{"compound": "HN(CH3)2* → N(CH3)2* + H* step on a η2-CuAl(001) slab with Al/Cu termination, Miller indices referred to axes b < c < a", "method": "r2SCAN+rVV10//rev-vdW-DF2", "remark": "not checked against measurements", "reaction energy E_rxn, non-interacting separate adsorbates [eV]": 0.21}